DFT results

bixbyite In2O3 (Ia-3, No. 206), Fe dopant on an In site, charge 0, spin 5/2, on the In site with 6 O at a mean 2.19 Å, about C2 symmetry, nucleus: In with 6 O at 2.12 to 2.24 Å, 3.35 Å from the atom with the most spin, mean of 2 alike
functional: HSE06
remark: the sign means little, as η is near 1
¹¹⁵In nuclear quadrupole coupling constant: -104 MHz
EFG asymmetry (Vxx − Vyy)/Vzz: 0.90

aqueous Si-O scission with F⁻ as the etching species (Si(OSiH3)3-OSiH3 cluster for SiO2), 3 extra explicit H2O, [etchant] = 1 M, associative pathway
functional: PBE0-D3(BJ)/SMD//B3LYP-D4
remark: this method missed its lab check
Gibbs free energy of association of the separated reactants into the reactant complex at 25 °C: 46.7 kJ mol⁻¹
G(adduct intermediate) − G(separated reactants) at 25 °C: 37.8 kJ mol⁻¹
ΔG of TS2 vs. separated reactants (Si–O cleavage, 25 °C): 85.6 kJ mol⁻¹
free energy of the product complex with respect to the isolated reactants at 25 °C: 45.0 kJ mol⁻¹

low quartz (SiO2), Pt dopant on a Si site, charge +1, spin 1/2, about C2 symmetry, nucleus: Si with 4 O at 1.59 to 1.68 Å, 3.15 Å from the atom with the most spin, mean of 2 alike
functional: r²SCAN on HSE06 geometries
remark: the ground state is unsure
integrated spin magnetization in the atom's Voronoi volume: -0.001 electrons

amorphous ternary oxide containing gallium and zinc in a mole ratio of 1 to 1, Ga atom (neighbours O at 1.83, 1.88, 1.94 and 2.08 Å; nearest metal Ga at 2.72 Å; 1.84 Å from the defect) at an O vacancy (charge +1; the missing O was bonded to 2 Ga and 1 Zn; nearest metals Ga at 1.6 Å, Ga at 1.8 Å, Zn at 2.5 Å, Ga at 3.0 Å and Zn at 3.3 Å)
functional: HSE06 on r²SCAN geometries
remark: a learned potential made the glass; this form is never the stable one in HSE06
l = 0 component of the spin population in the atom's PAW augmentation sphere: 0.022 electrons
l = 1 projected spin population in the atom's PAW augmentation sphere: 0.046 electrons
net spin of d character in the atom's projector augmented-wave sphere: 0.018 electrons

Si(100)-(2×1):NH2,H with one NH2 and one H per dimer and the NH2 groups aligned along one side of the row, reaction N-H* + MoO2Cl2 → N-MoO2Cl* + HCl (first ligand exchange), periodic surface cell, 1.18 nm²
functional: HSE06-D3(BJ)//r²SCAN+rVV10
remark: r2SCAN+rVV10 missed its lab check on barriers
ΔE‡ (from the adsorbed state): 0.53 eV
ETS − E(separated reactants): -0.83 eV
reverse activation energy from an intermediate: 0.43 eV
overall activation energy, largest rise from any state to a later one, with desorption included: 1.14 eV

gas-phase reaction TaF4Br → TaF3Br + F
functional: a collision-limit estimate on PBE0-D3(BJ)
remark: not checked against measurements
maximum possible log10 k∞ at 200 °C, k∞ in s⁻¹: -43.1
maximum possible log10 k∞ at 300 °C, k∞ in s⁻¹: -32.5
maximum possible log10 k∞ at 400 °C, k∞ in s⁻¹: -25.0

free-standing Hf0.5Zr0.5O2 slab (parent phase: polar orthorhombic Pca21, orientation: (111), cation layers: 3), P along c, Hf and Zr ordered on alternate planes, F⁻ adsorption on the positive side and F-for-O substitution on the negative side, 1 of each per 45 Å²
functional: one-shot HSE06 on r²SCAN+rVV10 orbitals and geometries
remark: not checked against measurements
γ_surf (mean of both faces, relative to the crystal and free HF and H2O at 0 K): 0.8 J m-2
formation energy relative to bulk monoclinic P21/c and gas-phase HF and H2O at 0 K: 427.0 meV per cation
parent bulk phase energy with the monoclinic (P21/c) bulk set to zero: 66.1 meV per cation
reaction energy per pair of surface charges added to the bare film, consuming HF and releasing H2O (negative = favorable): -2.679 eV
Δ(E_vac − E_VBM) relative to the bare film (bulk VBM, mean of the two faces): 0.12 eV

amorphous In-Ga-Zn oxide (In:Ga:Zn = 1:1:4), Zn atom (neighbours O at 1.94, 1.97 and 2.03 Å; H at 1.67 Å; nearest metal Zn at 2.78 Å; 1.67 Å from the defect) at an O vacancy holding two H (charge +2; as one H on metal and a hydroxyl; the missing O was bonded to 4 Zn; nearest metals Zn at 2.0 Å, Zn at 2.3 Å, Zn at 2.3 Å, Zn at 2.3 Å and Zn at 3.5 Å)
functional: HSE06 on r²SCAN geometries
remark: such values missed their lab check; a learned potential made the glass; the sign means little, as η is near 1
zinc-67 quadrupolar coupling C_Q: 15.9 MHz
electric-field-gradient (EFG) asymmetry η: 0.93

CsAuCl3 (Pm-3m), r2SCAN structure
functional: r2SCAN
remark: without dispersion, so weakly bound layers or chains may lie too far apart
ρ₀ × λ, isotropic constant electron mean free path: 30.6 ×10⁻¹⁶ Ω m²

the Σ3 (55-1)/(117)[1-10] asymmetric tilt grain boundary in fcc Ag
functional: r2SCAN
remark: this method missed its lab check; a lower structure may exist
grain boundary energy: 0.319 J m-2
excess volume per unit area: 0.18 Å

wurtzite-structure AlN with 16.7% of its cation sites occupied by Y, (0001) film, -2% biaxial strain, one Al40Y8N48 SQS
functional: r²SCAN+rVV10
volume/cation: 22.29 Å³
c/a axial ratio: 1.632
u_avg (wurtzite internal parameter): 0.3793
σ∥ (mean in-plane stress, tensile positive): -7.6 GPa

gas-phase dissociative ionization e⁻ + MoO2Cl2(NMe3) → MoO2Cl(NMe3) + Cl⁺ + 2 e⁻
functional: PBE0-D3(BJ)//ωB97X-D3(BJ)
remark: not checked against measurements
thermochemical threshold at 0 K: 16.26 eV

gas-phase dissociative ionization e⁻ + SiCl3(NHMe) → SiCl3 + NHMe⁺ (rearranged) + 2 e⁻
functional: CCSD(T)//ωB97X-D3(BJ)
remark: not checked against measurements
thermochemical threshold at 0 K: 10.46 eV

the gas-phase ion-pair formation e⁻ + AlCl2(AsH3) → AlCl2⁻ + AsH3⁺ + e⁻
functional: ωB97M-V//ωB97X-D3(BJ)
remark: not checked against measurements
thermochemical threshold at 0 K: 7.64 eV

Al,Ta-codoped polar orthorhombic HfO2 (Pca2₁) with 12.5% Al and 12.5% Ta on the cation sites, σ = 0, Hf24Al4Ta4O64 SQS (one configuration), homogeneous P reversal through Pbcm, O anions traversing the metal planes
functional: HSE06 on r²SCAN+rVV10 geometries
calculated VBM–CBM gap (at the transition state): 5.0 eV

ion-pair production in the gas phase (e + IrF2Cl2 → IrF2Cl⁺ + Cl⁻ + e)
functional: PBE0-D3(BJ)//ωB97X-D3(BJ)
remark: not checked against measurements; a ground state's spin is unsure
thermochemical threshold at 0 K: 9.45 eV